First-principles data

MgGeN2 in P3m1, trigonal, +1% biaxial strain in the (0001) plane; DFT-PBEsol; lowest optical phonon frequency at Γ (imaginary shown as negative) 157.6 cm^-1
TiSi in Cmmm, orthorhombic, +2% uniaxial strain along [100], other dimensions held; DFT (LDA); lowest optical phonon frequency at Γ (imaginary shown as negative) 139.5 cm^-1
sulvanite Cu3NbS4, +2% uniaxial strain along [001], other dimensions held; DFT (LDA); lowest optical phonon frequency at Γ (imaginary shown as negative) 89.73 cm^-1
ScPb2TaO6 in Pmm2, orthorhombic, +1% biaxial strain in the (001) plane, other dimensions held; DFT-PBEsol; lowest optical phonon frequency at Γ (imaginary shown as negative) -97.33 cm^-1; ε_∞ (isotropic average) 6.391; orientationally averaged refractive index in the long-wavelength limit 2.528 [experiment: unstrained ScPb2TaO6 (perovskite): refractive index 2.471 (single crystal, at 633 nm, prism critical angle)]
Mn3Pd in P-6m2; PET-OMat-S (machine-learned potential); lowest optical phonon frequency at Γ (imaginary shown as negative) 94.92 cm^-1
GaSe, 2D slab, +4% biaxial strain in its plane; DFT-PBEsol; lowest optical phonon frequency at Γ (imaginary shown as negative) 53.42 cm^-1
CaPbRu2O6 in Imm2, orthorhombic; MACE-MPA-0 (machine-learned potential); lowest optical phonon frequency at Γ (imaginary shown as negative) 63.21 cm^-1
cubic LuH2, -2% biaxial strain in the (001) plane; DFT-r2SCAN (remark: doubtful); lowest optical phonon frequency at Γ (imaginary shown as negative) 965.3 cm^-1